Computed values

crystal & space group & theory & result \\
\hline
TiGa2 & Cmmm & r2SCAN & unscreened free-carrier plasma energy ħω_p 3.84 eV; minimum unscreened plasma energy over polarizations 3.20 eV; lowest bulk plasmon energy 15.74 eV; solar-weighted absorptance of an optically thick sample 44 %; T_vis of a 10 nm film 19 %; width of the energy range where the principal components of Re ε differ in sign 0.00 eV \\
LaY3Au4 & R-3m & r2SCAN & calculated energy gap including spin-orbit interaction 0.00 eV \\